First-principles data

compound  symmetry  case  functional  remark  result
Si- and Ti-codoped o-HfO2 (Pca2₁), Si at 6.25% and Ti at 6.25% of the cation sublattice  -  0 GPa, Hf28Si2Ti2O64 quasirandom supercell, single configuration, single domain, 1-axis on the long axis, 3-axis on the polarization vector as defined from cubic fluorite  LDA  not checked against measurements; the polar phase is strongly distorted  C11 269 GPa; C22 400 GPa; C33 374 GPa; C23 144 GPa; C13 74 GPa; C12 129 GPa
AlN  P6_3mc  ordered alloy with Te substituting for 1 of 8 N atoms, WZ structure, P3m1 Al8N7Te cell, charge state q = 0, tension ∥ [0001], other σ_ij = 0  r2SCAN  the structure may change to another form before the highest stress  volume change at 9.4% tensile strain 6.7 %; volume change at 10% tensile strain 8.2 %; volume change at 12.5% tensile strain 10.0 %; volume change at 15% tensile strain 11.9 %; volume change at 17.5% tensile strain 13.9 %; volume change at 19% tensile strain 15.2 %
C_O accompanied by added H near the interface of an a-SiO2 layer on a-InGaZnO4 (model #2)  -  a-InGaZnO4 side of interface 1, d = 1.9 Å  HISS  one site in one model; includes a wider rearrangement of the stack; an unsure charge correction; its depth differs with its charge; not checked against measurements  dissociation energy for release of a free H atom, E_F = E_CBM of a-InGaZnO4 3.84 eV
the reaction 17/8 Mo5Si3(s) + Mo(PF3)6(g) → 15/8 Mo3Si(s) + 6 MoP(s) + 9/2 SiF4(g)  -  -  rev-vdW-DF2  this method missed its lab check, putting depositions too far uphill  reaction energy (electronic) -16.10 eV; Gibbs free energy of reaction at 200 °C and 1 bar partial pressure of each gas -18.45 eV; Gibbs free energy of reaction at 300 °C and 1 bar partial pressure of each gas -18.89 eV; Gibbs free energy of reaction at 400 °C and 1 bar partial pressure of each gas -19.32 eV
amorphous In-Ga oxide (In:Ga = 2:1)  -  O atom (bonded to 4 In at 2.12 to 2.36 Å), defect-free, quenched sample 7  r2SCAN with semicore states  such values missed their lab check; a learned potential made the glass  oxygen-17 quadrupolar coupling C_Q 2.48 MHz
reaction NH3* + Cl* → NH2* + HCl* on Ir(111) precovered with 7.8 Cl per nm²  -  supercell area of 1.03 nm²  optB88-vdW//rev-vdW-DF2  the same calculation in rev-vdW-DF2 missed its lab check on clean surfaces' barriers; the layer rearranges into a higher form than its reference, and a lower one may exist; the barrier may be too high, as the path starts above the reactants' lowest state; the search may have missed a lower arrangement of the layer  transition-state energy relative to the separately adsorbed reactants 1.76 eV; reverse barrier referenced to the products adsorbed separately 0.29 eV
HfZrO4  Pc  W–Mg complex (W_Hf–Mg_Hf), polar orthorhombic phase, Hf and Zr in alternate (001) planes, charge +1, spin 1/2, about C1 symmetry, nucleus: Mg with 6 O at 2.03 to 2.38 Å, part of the defect, 2.1 Å from the atom with the most spin  HSE06  the isotropic part lacks core polarization  smallest-magnitude principal value of the ²⁵Mg hyperfine tensor 2.37 MHz; ²⁵Mg principal hyperfine coupling constant of intermediate magnitude 3.11 MHz; largest-magnitude ²⁵Mg A-tensor eigenvalue 3.15 MHz
orthorhombic TiSi2  Fddd  self-supporting film (orientation (010), thickness 3.09 nm), a shortest and c longest, 45-atomic-layer slab, Si termination on both sides, each cut 0.72 Å above the next Ti plane, 300 K, current ∥ [100], atomic-sphere projection  r2SCAN  -  relative contribution of atomic layer 37 from the top (silicon) to the ballistic conductance 0.5 %; relative contribution of atomic layer 38 from the top (titanium) to the ballistic conductance 5.1 %; relative contribution of atomic layer 39 from the top (silicon) to the ballistic conductance 0.8 %; relative contribution of atomic layer 40 from the top (silicon) to the ballistic conductance 0.6 %; relative contribution of atomic layer 41 from the top (titanium) to the ballistic conductance 5.5 %; relative contribution of atomic layer 42 from the top (silicon) to the ballistic conductance 0.6 %
rutile SnO2  -  Zn–Sb complex (Zn_Sn–Sb_Sn), charge 0, spin 1/2, about Cs symmetry, nucleus: Zn with 6 O at 2.05 to 2.27 Å, part of the defect, 2.27 Å from the atom with the most spin  r2SCAN on HSE06 geometries  -  ⁶⁷Zn quadrupolar coupling constant C_Q 15.3 MHz; N↑ − N↓ in the atom's Voronoi cell -0.004 electrons
amorphous In-Ga-O with In:Ga = 1:5  -  O atom (neighbours Ga at 1.78 Å (which has 5 O), Ga at 1.78 Å (4 O); 3.88 Å from the defect) at an O vacancy (charge 0; the missing O was bonded to 2 In and 2 Ga; nearest metals Ga at 1.0 Å, Ga at 2.2 Å, In at 2.2 Å, In at 2.8 Å and Ga at 3.2 Å)  LAK on r2SCAN geometries  such values missed their lab check; a learned potential made the glass  oxygen-17 quadrupolar coupling C_Q -5.20 MHz; η (EFG) 0.72
orthorhombic NiAl3  Pnma  cementite-type structure, axes c < a < b, in shear on (010) along [100], other stresses relaxed  r2SCAN  -  change in volume when sheared to 1.4% strain 0.0 %; change in volume when sheared to 3.5% strain 0.1 %; change in volume when sheared to 7% strain 0.4 %; change in volume when sheared to 10.5% strain 0.8 %; change in volume when sheared to 14% strain 1.4 %; change in volume when sheared to 17.5% strain 2.1 %
clean, distorted cubic TaN(100) surface  -  surface Ta atom (bonded to 5 N, and to Cl of the adsorbate; 0.5 Å below the adsorbate-free surface's top heavy atom; one of 3 alike) beside reacted GaCl3 (split into Cl2Ga (on Ta) and Cl (on Ta)), adsorbed at an areal density of 0.65/nm²  r2SCAN+rVV10  the thin slab distorts; the surface is metastable, as it has a lower form; other products may be lower  shortest Ta–N bond length 2.19 Å; longest Ta–N bond 2.32 Å; d(Ta–Cl_ads) 2.39 Å
NH2 adsorbate on hydroxylated α-phase Al2O3(0001) with surface densities of 5.1 nm⁻² terminal OH and 5.1 nm⁻² bridging OH  -  0.73 intact molecules per nm²  RPBE-D3//r2SCAN+rVV10  not checked against measurements; at best metastable, as a reacted form is lower in r2SCAN+rVV10; a bond of the surface opens  adsorbate binding energy E_b (more negative = stronger binding) -0.90 eV
zinc-blende GaP  F-43m  Mg on Ga's site next to O on P's site, in its lowest form at each charge  r2SCAN  not checked against measurements  (−/2−) defect level above the top of the valence band 1.55 eV; dε(-1/-2)/dP, referenced to the VBM -8 meV/GPa; pressure coefficient of the (-1/-2) transition level relative to the conduction band, as depth below the CBM -11 meV/GPa
reaction tmeda* → CH3N(CH3)CH2CHN(CH3)CH3* + H* on Al-terminated NiAl(100)  -  tmeda: tetramethylethylenediamine  r2SCAN+rVV10//rev-vdW-DF2  the same calculation in rev-vdW-DF2 missed its lab check  energy barrier for the surface reaction from the adsorbed initial state 1.24 eV; TS energy vs. gas-phase reactant -0.64 eV
reaction SiCH2CHCH2* → CH2CHCH2* + Si* on Ni/Si-terminated NiSi(010) (axes b < a < c)  -  -  RPBE//rev-vdW-DF2  not checked against measurements  reaction energy with each species adsorbed separately -0.09 eV
intermediate in the aqueous cleavage of the Ge-O bond of GeH2(GeH3)-OH (a cluster model of germanium) by acid hydrolysis with H3O⁺  -  3 further explicit waters, etchant at 1 mol/L, associative path; at this point: adduct  ωB97M-V/SMD//B3LYP-D4  -  WBI of the Ge–O bond to the leaving group 0.46; IAO charge on the central Ge atom 0.65 e; intrinsic atomic orbital (IAO) charge of the departing oxygen -0.70 e
hydrogenated amorphous silicon, with 10% H (modelled as H12Si108)  -  reaction Si-H + HBr → Si-Br + H2 of one molecule with one Si-H bond, at one 1.5 Å bond picked as typical, with the attacked Si bonded to H at 1.50, Si at 2.38, Si at 2.39 and Si at 2.41 Å, and the leaving H to 1 Si  r2SCAN on r2SCAN+rVV10 geometries  barely checked against measurements; a learned potential made the glass; probably about 0.2 eV too low, to judge by coupled cluster on molecules  E_act with respect to the molecule's most favorable state next to the bond 0.18 eV
cubic GaSb  -  substitutional vanadium impurity at the Ga site, each chemical potential set to the energy per atom of the pure element  r2SCAN+rVV10 with HSE06 band edges  an unsure finite-size correction; not checked against measurements  defect formation energy at mid-gap 1.20 eV; most stable charge state with the Fermi level at midgap 0.00 e
reaction cyclo[C(CH3)CH2CH2CHCH]* → MeCpH* + H* on Hf/N-terminated HfN(100)  -  MeCpH: 1-methylcyclopentadiene  optB88-vdW//rev-vdW-DF2  not checked against measurements  reaction energy with each species adsorbed separately -0.07 eV
hydroxylated α-cristobalite SiO2(101) (single silanols, 4.9 OH/nm²)  -  those unreacted O-H bonds that were held in place (2 per cell) around the step Zn-O-H* + HfCl4 → Zn-O-HfCl3* + HCl (earlier: ZnMe2 binds at O-H and loses Me as CH4, then H2O replaces the grafted group's Me with OH, releasing CH4), 1.6 nm² surface cell  finite-field PBEsol  not checked against measurements; each bond is taken as a local mode  ΣI_IR of their stretches (before the step, E ∥ surface normal) 12 km/mol
Bi atom dissolved interstitially in amorphous La2O3  -  charge state +1, E_F at midgap, averaged over the lowest-energy site of each cell  PBEsol on r2SCAN geometries  not checked against measurements; a learned potential made the glass; the glass settled further in some cells; this method may prefer other sites  dissolution energy relative to bulk Bi -0.16 eV; solution energy referenced to the isolated Bi atom -3.06 eV
wurtzite GaN  P6_3mc  vacancy–Ca complex (Vac_Ga–Ca_Ga), net magnetization 1 μB (q = -1), 2 μB (q = -2), metastable geometry for q = -2  r2SCAN  one charge is never the lowest (negative U); the pair isn't bound at some charges; one charge would lose its carrier to a band  ΔQ (-1/-2) 3.20 amu^½ Å; peak atomic displacement for the -1/-2 charge-state pair 0.31 Å
amorphous InGaZnO_x (In/Ga/Zn molar ratio 1/2/1)  -  O atom (bonded to 1 In, 1 Ga and 1 Zn; 2.03 Å from the defect) at interstitial H (charge -1; as a hydroxyl; nearest metals Zn at 2.2 Å, Ga at 2.2 Å, In at 2.7 Å, Zn at 2.8 Å and Ga at 3.1 Å)  LAK on r2SCAN geometries  such values missed their lab check; a learned potential made the glass; metals trap two of the electrons, and in HSE06 such forms are almost never as stable as charge +1  oxygen-17 quadrupolar coupling C_Q 4.04 MHz
amorphous In-Ga-Zn oxide (In:Ga:Zn = 1:3:6)  -  Zn atom (bonded to 4 O; 3.73 Å from the defect) at an O vacancy holding one H (charge -1; as H on metal; the missing O was bonded to 1 Ga and 2 Zn; nearest metals Ga at 1.8 Å, Zn at 1.9 Å, Zn at 2.5 Å, Ga at 2.9 Å and Zn at 3.4 Å)  r2SCAN  such values missed their lab check; a learned potential made the glass; it may ionize in a larger cell; metals trap two of the electrons, and in HSE06 such forms are almost never as stable as charge +1  nuclear quadrupole coupling constant C_Q of ⁶⁷Zn -16.4 MHz; η (EFG) 0.65
amorphous In-Ga-Zn oxide (In:Ga:Zn = 5:1:6)  -  In atom (bonded to 5 O; 3.35 Å from the defect) at an O vacancy with one H 2.4 Å away (charge -1; as H on metal; the missing O was bonded to 1 In and 2 Zn; the metals nearest to the vacant site are Zn at 1.5 Å, Zn at 1.6 Å, In at 2.4 Å, Zn at 2.8 Å and Zn at 2.9 Å)  LAK on r2SCAN geometries  such values missed their lab check, which had only other elements; a learned potential made the glass; it may ionize in a larger cell; metals trap two of the electrons, and in HSE06 such forms are almost never as stable as charge +1  quadrupole coupling constant C_Q of ¹¹⁵In -95 MHz
antiparallel bilayer of H-WTe2 on GaS in AbbA CbC stacking  -  atomic planes listed from the bottom, A/B/C for anions, layers strained to share one in-plane unit cell  r2SCAN+rVV10  not checked against measurements  relative energy ΔE referenced to AbbA BaB stacking 15.34 meV per unit cell; interlayer spacing d (between the facing atomic planes) 3.466 Å; electrostatic potential jump from the vacuum below to the vacuum above -22.7 mV; ω_shear (rigid layers) 11.6 cm^-1; interlayer breathing mode frequency in the rigid-layer approximation 24.0 cm^-1; sheet density of electrons donated by the lower layer to the upper layer 0.02 ×10¹² cm⁻²
monoclinic HfO2  -  Ni interstitial defect (Ni_i), ground-state structure at each charge state q  DD-r2SCAN  not checked against measurements  relaxation volume for q = +1, E_F at the VBM 6.1 Å^3; charge-state +1 relaxation volume, Fermi level pinned to the conduction band edge 7.3 Å^3
bare Rh(111) surface  -  band of the skeletal bend at C bonded to Ni, O and Rh (mixed with the antisymmetric Ni-C stretch of C bonded to Ni, O and Rh; the lower in wavenumber of 2 such; one mode per cell) at the reacting site after the step Ni(CO)4 → Ni(CO)3* + CO*, 1.0 nm² surface cell  r2SCAN+rVV10  such values missed their lab check in r2SCAN+rVV10; the product may have lower forms  harmonic wavenumber 304 cm^-1
H interstitial near the GeO2–Ge(110) interface  -  distance to interface 2 = 1.8 Å, in a-GeO2, CN(O) = 1 at q = +1, CN(O) = 1 at q = -1  r2SCAN  one site in one model; one charge is only metastable; the H stays a proton, with its electrons on the stack's own atoms; its depth differs with its charge; the same calculation in HSE06 missed its lab check  +1/0 CTL with respect to the VBM of Ge 0.71 eV; +1/-1 CTL with respect to the VBM of Ge 0.52 eV
an O vacancy near the interface of nitrided SiO2 on 4H-SiC(11-20)  -  0.6 Å into the amorphous SiO2 from interface 1, at a site bonded to 2 Si  HSE06  one site in one model  net spin magnetic moment in charge state 0 0.00 μB; d_min(Si–Si) across the vacancy, q = 0 2.55 Å
hexagonal La2O3  P-3m1  Al on La's site next to interstitial H, charge -1, atom: O with 5 La at 2.41 to 2.87 Å, 3.6 Å from the defect  HSE06 ΔSCF on r2SCAN geometries  such values missed their lab check  oxygen 1s core-electron binding energy minus its value at the same site in the defect-free lattice -0.39 eV; O 1s core-level binding energy shift relative to the average over O sites in the perfect crystal -0.65 eV